First-principles data

GaHfMoO6 (space group P4_2nm) was studied in r²SCAN+U, where its elastic constant C11 equals 302 GPa, its elastic constant C12 equals 196 GPa, its elastic constant C13 equals 166 GPa, its elastic constant C33 equals 418 GPa, its elastic constant C44 equals 109 GPa and its elastic constant C66 equals 198 GPa. Within r²SCAN+rVV10, C10H8O8Zn (space group C2/c) is found to have an elastic constant C46 of 11.2 GPa. Within r2SCAN, La3BeSbS7 (space group P63) is found to have an elastic constant C11 of 84.8 GPa, an elastic constant C12 of 27.3 GPa, an elastic constant C13 of 36.4 GPa, an elastic constant C33 of 55.9 GPa and an elastic constant C44 of 33.5 GPa. Within r²SCAN+rVV10, C13H18N2O7 (space group P1) is found to have an elastic constant C24 of -0.7 GPa, an elastic constant C25 of -1.8 GPa, an elastic constant C26 of 1.4 GPa, an elastic constant C34 of 2.1 GPa, an elastic constant C35 of -5.3 GPa and an elastic constant C36 of -3.5 GPa. Co5ZnGa4 (space group P4/mmm) was studied in r2SCAN, where its elastic constant C11 equals 239 GPa, its elastic constant C12 equals 120 GPa, its elastic constant C13 equals 115 GPa, its elastic constant C33 equals 258 GPa, its elastic constant C44 equals 123 GPa and its elastic constant C66 equals 125 GPa. Within r²SCAN+rVV10, ordered Bi2Se2.5S0.5 (space group C2/m) is found to have an elastic constant C44 of 28.3 GPa, an elastic constant C55 of 14.8 GPa, an elastic constant C66 of 21.3 GPa, an elastic constant C15 of -3.3 GPa, an elastic constant C25 of -9.5 GPa and an elastic constant C35 of -11.7 GPa. C10H12O4N2 (space group P-1) was studied in r²SCAN+rVV10, where its elastic constant C45 equals -2.9 GPa, its elastic constant C46 equals 7.5 GPa and its elastic constant C56 equals -0.4 GPa. Zr2Pd4In3 (space group P-3m1) was studied in r2SCAN, where its elastic constant C11 equals 199 GPa, its elastic constant C12 equals 113 GPa, its elastic constant C13 equals 94.9 GPa, its elastic constant C33 equals 171 GPa, its elastic constant C44 equals 21.6 GPa and its elastic constant C14 equals 20.9 GPa. Within r2SCAN, ScRhCuAu (space group Pmmm) is found to have an elastic constant C44 of 97.9 GPa, an elastic constant C55 of 88.9 GPa and an elastic constant C66 of 60.5 GPa. Within r2SCAN, ScNb2Ru3 (space group P4/mmm) is found to have an elastic constant C11 of 323 GPa, an elastic constant C12 of 152 GPa, an elastic constant C13 of 151 GPa, an elastic constant C33 of 321 GPa, an elastic constant C44 of 75.7 GPa and an elastic constant C66 of 78.9 GPa. Sr2Pd2Pt2P3 (space group I-4m2) was studied in r2SCAN, where its elastic constant C11 equals 179 GPa, its elastic constant C12 equals 85.4 GPa, its elastic constant C13 equals 81.5 GPa, its elastic constant C33 equals 211 GPa, its elastic constant C44 equals 47.1 GPa and its elastic constant C66 equals 45.6 GPa. Within r²SCAN+U, K4Ni3O6 (space group P1) is found to have an elastic constant C45 of -2.6 GPa, an elastic constant C46 of -0.6 GPa and an elastic constant C56 of 0.8 GPa. Within r2SCAN, PdAlO2 (space group P6_3/mmc) is found to have an elastic constant C11 of 358 GPa, an elastic constant C12 of 112 GPa, an elastic constant C13 of 79.0 GPa, an elastic constant C33 of 657 GPa and an elastic constant C44 of 55.2 GPa. Ca2Ir2Ge2B (space group C2/m) was studied in r2SCAN, where its elastic constant C46 equals -6.1 GPa. ScBr3 (space group R-3) was studied in r²SCAN+rVV10, where its elastic constant C11 equals 42.3 GPa, its elastic constant C12 equals 13.9 GPa, its elastic constant C13 equals 4.4 GPa, its elastic constant C33 equals 24.4 GPa, its elastic constant C44 equals 5.9 GPa and its elastic constant C14 equals 0.1 GPa. Within r2SCAN, MoNiB2 (space group Pnma) is found to have an elastic constant C44 of 172 GPa, an elastic constant C55 of 151 GPa and an elastic constant C66 of 235 GPa.